Computed values

Compound & Space group & Case & Method & Computed band gap E$_{g}$ [eV] \\
\hline
Al$_{3}$InN$_{2}$PAs & P1 & - & GGA-PBEsol & 1.19 \\
HgZnSn$_{2}$Sb$_{4}$ (mercury zinc tin antimonide) & I$\bar{4}$ & strained +1.5% in shear between [110] and [001] & HSE & 0.00 \\
Ba$_{2}$Sb$_{2}$O$_{7}$ & Imma & - & DD-RSH-CAM & 4.46 \\
Cu$_{3}$Al$_{3}$SeS$_{5}$ & P31m & - & B3LYP & 1.09 \\